r²SCAN with HSE06 band edges predicts that O vacancy in Y3Ga5O12 in Ia-3d (in the growth that favours it most) (remark: further charges may be stable) has a midgap formation energy of 0.82 eV.
r²SCAN+rVV10 with HSE06 band edges gives hydrogen in an interstitial position (H_{i}) in vacancy-ordered double perovskite Cs2TeI6 (in the growth that favours it most) (remark: further charges may be stable) a midgap formation energy of 1.57 eV.